DFT results

Q: What does ωB97X-D3(BJ) give for the vapor-phase ligand metathesis of TiF4 with SiCl(CH3)3 giving TiClF3 and SiF(CH3)3?
A: The new Ti–Cl bond length in the first product is 2.17 angstrom, the Mayer bond order of the first product's new titanium–chlorine bond is 1.12, the q_Ti (Hirshfeld, product 1) is 0.74 e, the length of the new silicon–fluorine bond in the second reaction product is 1.62 angstrom, the MBO of the newly formed Si–F bond in product 2 is 1.07 and the partial atomic charge of silicon in the second product (Hirshfeld method) is 0.45 e.

Q: What does ωB97X-D3(BJ) give for the gas-phase protolysis TiCpCl3 + N2H4 → Ti(NH2NH)CpCl2 + HCl?
A: The r(Ti–Cl) of the reacting bond in the first reactant is 2.21 angstrom, the MBO(Ti–Cl) for the reacting bond in the first reactant is 1.14, the atomic charge of Ti in the first reactant from Hirshfeld population analysis is 0.35 e, the separation between the H and N atoms of the second reactant's reacting bond is 1.02 angstrom and the MBO of the reacting H–N bond in reactant 2 is 0.99.